CoGe2 (space group #12), +2% (001) biaxial strain by SevenNet-0 (machine-learned potential) => volume 14.9 Å³ per atom
NbCoNi2Si5 (space group #44) by DFT (PBEsol) => volume 13.6 Å³ per atom
ZrTiPd2Si2 (space group #160), +2.4% (11-20) biaxial strain by PET-OMat-S (machine-learned potential) => volume 18.4 Å³ per atom
Ta2V2CrRh (space group #2) by r2SCAN meta-GGA => volume 14.7 Å³ per atom